- C (Fd-3m), Ni on C's site, charge +1, spin 1/2, about C2v symmetry, nucleus: C with 3 C at 1.51 to 1.52 Å and 1 Ni at 1.78 Å, 1.78 Å from the atom with the most spin, mean of 2 alike: DD-PBE0 on HSE06 geometries isotropic ¹³C hyperfine coupling constant -6.43 MHz, anisotropic ¹³C HFC A_aniso (A∥ = A_iso + 2A_aniso) -1.19 MHz, site spin magnetisation (Voronoi-cell integration) -0.006 electrons
- 4H-SiC (P63mc), As on Si's site next to vanadium (V, which isn't a vacancy) on Si's site, 4H polytype, charge +1, spin 1/2, on the hexagonal site of Si and the quasi-cubic site of Si, about Cs symmetry, nucleus: C with 3 Si at 1.86 to 1.89 Å and 1 V at 1.94 Å, 1.94 Å from the atom with the most spin, mean of 2 alike: hybrid DFT (HSE06) isotropic ¹³C hyperfine coupling constant -18.4 MHz, anisotropic ¹³C HFC A_aniso (A∥ = A_iso + 2A_aniso) 0.94 MHz, site spin magnetisation (Voronoi-cell integration) -0.025 electrons, N_s↑ − N_s↓ in the atom's PAW sphere -0.003 electrons, p-orbital spin population in the atom's PAW sphere -0.023 electrons